First-principles data

According to DFT (PBEsol), ordered Sn0.625Si0.375 (space group No. 156) has a volume of 28.7 Å³ per atom.
At the DFT (PBEsol) level, Al3N8V3 (space group No. 6) shows a volume of 12.0 Å³ per atom.
At the r²SCAN+rVV10 level, CoPd (space group Pm-3m) shows a volume of 13.6 Å³ per atom.
At the PBE+U level, Ba7FeO12Pt2 (space group No. 155) shows a volume of 16.9 Å³ per atom.
According to PBE+D3, ordered CdS0.5Se0.5 (space group No. 156) has a volume of 26.7 Å³ per atom.
At the MACE-MPA-0 (machine-learned potential) level, ordered CrW0.5Mo0.5N2 (space group No. 164) (P3m1 configuration, 18% heteroatomic pairs) shows a volume of 9.3 Å³ per atom.
According to RPBE, Ba2Te4Zr (space group No. 139) has a volume of 40.2 Å³ per atom.
According to DFT (r2SCAN), ordered Zr0.5Hf0.5O2 (space group No. 123) has a volume of 10.9 Å³ per atom.
At the DFT (PBEsol) level, Br6Cs2Se (space group No. 225) shows a volume of 33.8 Å³ per atom.
At the PBE+U level, BaGe2O8V2 (space group No. 164) shows a volume of 18.4 Å³ per atom.
According to DFT (PBE), Ag5CuBi2 (space group Pmm2) has a volume of 20.5 Å³ per atom.
At the DFT (r2SCAN) level, As2Cl2PtZr (space group No. 10) shows a volume of 22.4 Å³ per atom.